Calculated properties

[r2SCAN] glassy InGaZnO4, O atom (bonded to 3 In and 1 Zn at 1.94 to 2.27 Å), no defects, quench #3 (remark: such values missed their lab check; a learned potential made the glass; the sign means little, as η is near 1): ¹⁷O quadrupole coupling C_Q (eQV_zz/h) = 1.81 MHz, quadrupolar asymmetry parameter η_Q = 0.95